Li2TiF6 (P-31m): calculated and measured properties

Lattice constant c. Calculations give 4.429 Å with r²SCAN and 4.429 Å with PBEsol. Measurements give 4.55 Å (Li2ZrF6 type, high-pressure phase).

Lattice constant a. Calculations give 4.856 Å with r²SCAN and 4.876 Å with PBEsol. Measurements give 4.88 Å (Li2ZrF6 type, high-pressure phase).